| crystal | symmetry | method | result |
|---|---|---|---|
| Zr6OsPb2 | P-62m, #189 | DFT (r2SCAN) | ρ 9.41 g/cc; energy above the convex hull of competing phases 3 meV atom⁻¹; cohesive energy 5.68 eV atom⁻¹; Fermi-level density of states 1.09 per eV per atom |
| AgNbS2 | R-3m, #166 | hybrid DFT (HSE06) | computed lowest direct bandgap 1.02 eV |
| LiNbRhAl | P4/nmm | DFT (r2SCAN) | formation enthalpy -0.5 eV atom⁻¹ |
| CoCrF6 | P-1, #2 | r²SCAN+U | net spin moment 0.1 Bohr magnetons per atom |
| Ba3B2Se6 | C2/c, #15 | r²SCAN+rVV10 | ρ 4.87 g/cc; cohesive energy 4.63 eV atom⁻¹ |
| NiCoO2 | R-3m | hybrid DFT (HSE06) | computed lowest direct bandgap 4.35 eV; ρ 6.65 g/cc |
| Cs2SnP2 | C2/c, #15 | DFT (r2SCAN) | electronic part of the relative permittivity at the r²SCAN level 5.41 |
| LiGa2 | Pmma | DFT (r2SCAN) | ρ 4.82 g/cc; cohesive energy 2.68 eV atom⁻¹; Fermi-level density of states 0.16 per eV per atom |